Calculated properties

Ag substituting for Al at the Σ5 (310)[001] symmetric tilt grain boundary in NiAl with the CsCl structure, on the most open Al site of the GB, 1 solute/0.78 nm² by r2SCAN (remark: not checked against measurements) -> solute segregation energy, referenced to a substitutional site in bulk NiAl (negative values favour segregation) -0.63 eV